Compound	Space group	System	Method	Remark	Result
Hf3S4Se2	-	sheet	r2SCAN meta-GGA	doubtful	conduction-band effective mass 0.43 m0
ordered Hf0.5Zr0.5NbN2	Pmm2, No. 25	-	DFT (PBEsol)	-	density of states N(E) averaged over approximately EF ± 0.2 eV 0.365 states/eV per atom